| Crystal | Case | Theory | Remark | Indium 3d core-level binding energy minus its mean value in the film without defects [eV] |
|---|---|---|---|---|
| InGaZnO4 (amorphous, quench rate = 270 K/ps) | In atom (with a share of the trapped electrons; neighbours O at 2.22, 2.32 and 2.52 Å; nearest metal Zn at 3.06 Å; 3.89 Å from the defect) at interstitial H (charge -1; as a hydroxyl; nearest metals Zn at 2.4 Å, Ga at 2.4 Å, Ga at 2.8 Å, Ga at 3.4 Å and Ga at 3.6 Å) | r²SCAN ΔSCF | not checked against measurements; a learned potential made the glass; metals trap two of the electrons, and in HSE06 such forms are almost never as stable as charge +1; includes a lasting rearrangement of the glass; without the cell's charged background, about 0.2 eV higher per unit of positive charge | -0.18 |